Calculated properties

* Ca-doped antipolar orthorhombic Pbca Hf0.5Zr0.5O2 with 6.25% Ca on the cation sites and 3.12% charge-compensating O vacancies on the O sites, clamped to the polar phase's (111) plane at 0% biaxial strain, in its own lowest orientation, one quasi-random Hf15Zr15Ca2O62 cell: HSE06 on r2SCAN+rVV10 geometries (remark: not checked against measurements) computed E_gap (counting any defect levels) 5.3 eV
* layered hexagonal GaN alloyed with Be and Sn (4.17% and 4.17% of the cation sublattice, respectively), flat layers imposed, stress-free, one quasi-random Ga44Be2Sn2N48 cell: HSE06 on r2SCAN+rVV10 geometries (remark: this method missed its lab check) computed E_gap (counting any defect levels) 2.6 eV
* antipolar orthorhombic (Pbca) Hf0.5Zr0.5O2 co-doped with 3.12 cat.% Ge and 3.12 cat.% Ce, stress-free, one quasi-random Hf15Zr15GeCeO64 cell: HSE06 on r2SCAN+rVV10 geometries (remark: not checked against measurements) computed E_gap (counting any defect levels) 4.1 eV
* AbC BcA-stacked SnSSe/HfSe2 heterobilayer with SnSSe on top, ordered Se-Sn-S from the bottom, sites lettered from the bottom, anions in capitals, strained to a common lattice: optB86b-vdW (remark: not checked against measurements) computed E_gap 0.4 eV
* polar o-ZrO2 co-doped on the cation sublattice with Ca (6.25%) and Nb (12.5%), stress-free, one quasi-random Zr26Nb4Ca2O64 cell: hybrid DFT (HSE06) (remark: not checked against measurements) computed E_gap (counting any defect levels) 4.7 eV
* Y-doped polar orthorhombic HfO2 (Pca2₁) with Y on 6.25% of cation sites and charge-compensating vacancies on 1.56% of O sites, (001) film at +3% biaxial strain, one quasi-random Hf30Y2O63 cell, uniform polarization reversal with oxygen crossing the cation planes, through Pbcm: HSE06 on r2SCAN+rVV10 geometries computed E_gap (at the transition state) 4.5 eV
* polar Pca2₁ phase of HfO2 with 12.5 cat.% Ti, (111) film at 0% biaxial strain, one quasi-random Hf28Ti4O64 cell, uniform polarization reversal with oxygen crossing the cation planes, through Pbcm: HSE06 on r2SCAN+rVV10 geometries computed E_gap (at the transition state) 4.6 eV
* Sr-doped polar orthorhombic HfO2 (Pca2₁) with Sr on 6.25% of cation sites and charge-compensating vacancies on 3.12% of O sites, clamped to the polar phase's (001) plane at +2% biaxial strain, in its own lowest orientation, one quasi-random Hf30Sr2O62 cell: DFT (PBEsol) (remark: not checked against measurements) computed E_gap (counting any defect levels) 3.6 eV